Σ3 [1-10] asymmetric tilt grain boundary with boundary planes (55-4) and (-1-18) in bcc W by r2SCAN meta-GGA (remark: this method missed its lab check) -> γ_GB 1.548 J m-2, grain boundary excess volume per unit area 0.16 angstrom
amorphous In-Ga-Zn-O (In:Ga:Zn = 1:4:1), O atom (bonded to 2 Ga and 1 Zn; 2.77 Å from the defect) at an O vacancy holding two H (charge 0; as two H on metals; the missing O was bonded to 1 In and 2 Ga; nearest metals Ga at 2.1 Å, Ga at 2.4 Å, In at 2.5 Å, Ga at 2.9 Å and Ga at 3.3 Å) by LAK on r²SCAN geometries (remark: such values missed their lab check; a learned potential made the glass; the sign means little, as η is near 1) -> ¹⁷O quadrupole coupling constant (C_Q) 4.70 MHz
amorphous InGaZnO4 generated with a cooling rate of 270 K/ps, In atom (bonded to 5 O and 1 H; to 6 O without the defect; 2.11 Å from the defect) at an O vacancy holding one H (charge +1; as H on metal; the missing O was bonded to 2 In and 2 Zn; nearest metals Zn at 2.0 Å, Zn at 2.0 Å, In at 2.1 Å, Zn at 3.2 Å and Ga at 3.3 Å) by HSE06 on r²SCAN geometries (remark: such values missed their lab check, which had only other elements; a learned potential made the glass; includes a lasting rearrangement of the glass; the sign means little, as η is near 1) -> ¹¹⁵In NQCC (C_Q) -259 MHz
amorphous HfO2 film surface with an areal OH density of 6.7/nm², reaction OH* + BuNH2 → C4H10N* + H2O (BuNH2 = butylamine), 1.19 nm² cell by r²SCAN+rVV10 (remark: one patch of a glass that a learned potential made) -> d_TS(H–O) of the bond formed in the reaction 1.03 angstrom, d_TS(Hf–N) of the bond formed in the reaction 2.12 angstrom, d_TS(N–H) of the bond cleaved in the reaction 1.61 angstrom, d_TS(Hf–O) of the bond cleaved in the reaction 3.18 angstrom, lower bound on the imaginary frequency along the reaction coordinate at the transition state 46 cm-1, zero-point vibrational energy (ZPVE) correction to the transition-state energy vs separated reactants -0.02 eV
indium gallium oxide (amorphous, 1 In per 2 Ga), Ga atom (bonded to 4 O; 3.17 Å from the defect) at an O vacancy holding one H (charge +1; as H on metal; the missing O was bonded to 1 In and 3 Ga; nearest metals Ga at 2.1 Å, Ga at 2.1 Å, In at 2.2 Å, Ga at 2.4 Å and Ga at 3.2 Å) by LAK on r²SCAN geometries (remark: such values missed their lab check; a learned potential made the glass) -> quadrupole interaction constant C_Q of the ⁷¹Ga nucleus 16.8 MHz
hydroxylated (101) surface of α-cristobalite SiO2 with 4.9 single silanol groups nm⁻², etch step (*NH)(*O)2SiF + CH3F(g) → (*O)2SiF2···*NH(CH3) (CH3F adding across the Si-N back bond; NH in place of one of the site's O neighbours), 1.63 nm² cell by HSE06-D3(BJ)//r²SCAN+rVV10 (remark: r2SCAN+rVV10 missed its lab check on barriers) -> activation energy E_a, referenced to the adsorbed state 2.83 eV, energy of the transition state relative to the isolated reactants 2.52 eV, energy barrier for the back reaction 2.94 eV
4H-SiC (P63mc) with N on 2.78% of the Si sites (1.3×10²¹ cm⁻³), periodic array of neutral dopants, site beside 4 C (quasi-cubic), at the undoped r2SCAN lattice, site symmetry m, no spin-orbit coupling by LAK on r²SCAN geometries (remark: not checked against measurements; another form is close in energy, and other methods may prefer it; one dopant per cell can't show mixed charge states) -> host-band free-carrier count per dopant 0.00
GaP (gallium phosphide) (space group F-43m), antiphase boundary with (110) as its boundary plane, after sliding sideways from the ideal structure, under 2% tensile biaxial strain in the plane by r2SCAN meta-GGA (remark: not checked against measurements) -> planar fault energy 547 mJ/m²